First-principles data

the gas-phase dissociation Nb(NtBu)(NEt2)3⁻ → Nb(NEt2)3⁻ + NtBu was studied in ωB97M-V//ωB97X-D3(BJ) (remark: not checked against measurements; the double hybrid and the other functionals disagree), where its energy change on dissociation at 0 K equals 5.36 eV.
the gas-phase dissociation RuCpMe(CO)⁻ → RuCp(CO) + CH3⁻ was studied in ωB97M-V//ωB97X-D3(BJ) (remark: not checked against measurements), where its energy change on dissociation at 0 K equals 3.75 eV.
gas-phase fragmentation of the Pt(CO)₂⁻ anion to Pt(CO)⁻ and neutral CO was studied in ωB97M-V//ωB97X-D3(BJ) (remark: not checked against measurements), where its energy change on dissociation at 0 K equals 1.82 eV.
Within ωB97M-V//ωB97X-D3(BJ), the gas-phase dissociation OH⁻ → O⁻ + H (remark: not checked against measurements) is found to have an energy change on dissociation at 0 K of 4.62 eV.